formula & case & theory & remark & lattice thermal conductivity at 300 K (with only the defect's mass change) [W/(m K)] \\
\hline
4H-carborundum & substitutional Sb on the Si site, 4H, hex. Si site, net charge +1, 1E+20 defects/cc, excl. free-carrier scattering, orientation avg. & PBEsol (partly with r2SCAN force constants) + T-matrix and Boltzmann transport & the same calculation in r2SCAN missed its lab check on dopants that give free carriers; from a small supercell, whose images affect the defect strongly & 159 \\